Calculations on CsCrV$_{2}$O$_{7}$ [P2/c, monoclinic] with r2SCAN+U yield a mass per unit volume of 4.52 g/cm³ and a ΔE vs. competing phases of 14 meV atom⁻¹.